- gallium nitride (GaN), tungsten-for-gallium substitution, optimal growth conditions for forming the defect: r2SCAN with HSE06 band edges (remark: further charges may be stable) formation energy at the VBM for charge state +2 -1.30 eV, formation energy at the VBM for charge state +1 0.68 eV
- Ir4Zn3Ga [I4/mmm], 193Ir Mössbauer spectrum: r2SCAN nuclear quadrupole splitting of Ir 0.36 mm/s, electric field gradient (EFG) V<sub>zz</sub> at iridium nuclei 2.08 ×10²¹ V/m², Ir quadrupolar asymmetry parameter η<sub>Q</sub> 0.94
- polar orthorhombic zirconia, tungsten-for-zirconium substitution, optimal growth conditions for forming the defect: r2SCAN with HSE06 band edges (remark: further charges may be stable) energy of defect formation with the Fermi level at the gap centre -0.03 eV
- potassium tetrachloropalladate(II) (K<sub>2</sub>PdCl<sub>4</sub>) [P4/mmm]: r2SCAN+rVV10 and r2SCAN electron effective mass including polaronic renormalisation 3.5 m_0
- zinc sulfide (ZnS) [P3m1], holes: HSE06 + SOC Seebeck coefficient S at T = 300 K and doping concentration 1e+18 cm⁻³ 542 μV K⁻¹, Seebeck coefficient S at T = 300 K and doping concentration 1e+19 cm⁻³ 346 μV K⁻¹, Seebeck coefficient S at T = 300 K and doping concentration 1e+20 cm⁻³ 172 μV K⁻¹, Seebeck coefficient S at T = 300 K and doping concentration 1e+21 cm⁻³ 61 μV K⁻¹
- potassium hypochromate (K<sub>3</sub>CrO<sub>4</sub>) [Fmm2]: r2SCAN+U √⟨u_a²⟩ of O at 298 K 0.127 Å, u<sub>rms</sub>(O) along b at 298 K 0.120 Å, rms vibrational amplitude of oxygen in the c direction at 298 K 0.139 Å
- FeRhIrPt [Pmmm]: r2SCAN electric field gradient (EFG) V<sub>zz</sub> at iridium nuclei -5.83 ×10²¹ V/m², Ir quadrupolar asymmetry parameter η<sub>Q</sub> 0.59
- FeNi5Pt2 [Pbam]: r2SCAN electric field gradient (EFG) V<sub>zz</sub> at platinum nuclei -0.66 ×10²¹ V/m², Pt quadrupolar asymmetry parameter η<sub>Q</sub> 0.17
- Lu2SnAt2 [R-3m]: r2SCAN+rVV10 shifted to the HSE06 gap α<sub>dir</sub>(589 nm) 26 per μm
- SrBi<sub>2</sub>Al<sub>2</sub>O<sub>7</sub> [R32], T = 300 K: r2SCAN κ<sub>lat</sub> (a axis) 1.9 W/m·K, b-direction phonon thermal conductivity k<sub>ph</sub> 1.9 W/m·K, lattice thermal conductivity along the c axis 1.9 W/m·K
- monoclinic Bi<sub>2</sub>O<sub>3</sub>(10-1)/cubic PbS(111) heterostructure: r2SCAN+rVV10 with HSE06 band edges (remark: this method missed its lab check) conduction-band offset (Bi<sub>2</sub>O<sub>3</sub> minus PbS) 0.57 eV
- GaN channel with an a-Al<sub>0.7</sub>Hf<sub>0.3</sub>ON<sub>0.43</sub> dielectric: r2SCAN with hybrid band edges (remark: a learned potential made the glass; this method missed its lab check) hole tunneling barrier 0.439 eV